DFT results

- AlZnON in No. 14: r2SCAN meta-GGA calculated density 4.43 g cm⁻³, formation energy with respect to competing phases 44 meV atom⁻¹, E_coh per atom 4.82 eV per atom
- V2Co2O7 in No. 14: r2SCAN+U calculated density 4.28 g cm⁻³, formation energy with respect to competing phases -8 meV atom⁻¹
- W3C2 in No. 194: r2SCAN meta-GGA calculated density 16.37 g cm⁻³, formation energy with respect to competing phases 114 meV atom⁻¹, E_coh per atom 7.85 eV per atom, density of states at the Fermi energy 0.28 per eV per atom
- CdTl2GeS4 in No. 121: r2SCAN meta-GGA calculated density 5.94 g cm⁻³, formation energy with respect to competing phases 13 meV atom⁻¹, E_coh per atom 3.19 eV per atom